First-principles data

- ordered In$_{1.5}$Ga$_{0.5}$F$_{3}$ in Fm-3m: HSE06 computed least direct gap 2.93 eV, computed band gap with spin-orbit coupling 2.91 eV
- BiCoSnO$_{5}$ in C2/c: r2SCAN+U nearest neighbours (Co–O) 1.84 Å, nearest neighbours (Sn–O) 2.01 Å, nearest neighbours (Bi–O) 2.24 Å
- Y$_{8}$GeSb$_{5}$ in I-4: r2SCAN+rVV10 computed band gap with spin-orbit coupling 0.00 eV
- RhPdSn in P6$_{3}$/mmc: r2SCAN resistivity times mean free path along worst axis 24.9 ×10⁻¹⁶ Ω m²
- C$_{4}$H$_{5}$F$_{2}$NO$_{2}$ in P2$_{1}$/c: r2SCAN+rVV10 energy above hull 249 meV/atom, cohesive energy 4.64 eV/atom, density 1.87 g/cm³
- Ni$_{2}$PtAl in P4/mmm: r2SCAN states at the Fermi level 0.45 per eV per atom
- Ni$_{6}$GaGe in Fm-3m: r2SCAN permittivity at 633 nm (ε1) -13, permittivity at 633 nm (ε2) 28
- C18H16N2O4 in P-1: r2SCAN+rVV10 field gradient Vzz (N) -7.67 ×10²¹ V/m², field gradient's asymmetry (N) 0.18, quadrupole coupling size (N) 3.79 MHz, highest NQR line (N) 3.01 MHz